First-principles data

With rev-vdW-DF2//r²SCAN+rVV10, we obtain for the reaction O-AlMeCl* + H2O2 → O-AlCl(OMe)* + H2O (oxidant's insertion; following O-H* + AlMe2Cl → O-AlMeCl* + CH4; the grafted Al is bonded to one O and two OH of the surface) on hydroxylated α-Al2O3 (0001) with a bridging OH density of 15.3 nm⁻² (in-plane supercell area of 1.37 nm²) (remark: not checked against measurements; a structure isn't fully relaxed) a barrier height ΔE‡ referenced to the adsorbed reactant state of 0.41 eV, a transition-state energy relative to the separated reactants of -0.37 eV and a back-reaction barrier from the surface-bound products of 4.26 eV.

Calculations on the etch step *HfF2 + HF(g) → *HfF2-F + H (on 1 O), where F is shared with Hf (HF splitting its H-F bond; once the site has reacted with 2 HF) on bare monoclinic HfO2(001) (1.06 nm² cell) with ωB97M-V//r²SCAN+rVV10 (remark: not checked against measurements; other bonds change too; the surface is metastable, as it has a lower form) yield a ΔE of the same dissociation (separated reactants → most stable product found, not necessarily bonded as written) of -1.72 eV.

Calculations on a Si–Y defect pair (SiGe–YGe) in alpha-quartz germanium oxide (P3121) (charge 0, spin 1/2, about C1 symmetry, nucleus: O with 1 Ge at 1.70 Å and 1 Y at 2.08 Å, 2.87 Å from the atom with the most spin) with HSE06 (remark: a lower, rearranged state exists) yield a l = 1 component of the spin population in the atom's PAW sphere of 0.040 electrons.

With DD-r²SCAN + one-dimensional multiphonon theory with HSE06 coupling, we obtain for a La–vacancy defect pair (LaZr–VO) in ordered Hf0.5Zr0.5O2 (Pc) (O site, 1 Hf + 2 Zr neighbours at a mean 2.11 Å, net moment 1 μB at charge -2 and 0 μB at charge -3) (remark: one charge is never the lowest (negative U); such values missed their lab check badly, and real capture can be far faster) an electron-capture cross section of the -2 charge state at 300 K, direct multiphonon process of 1.4e-18 cm².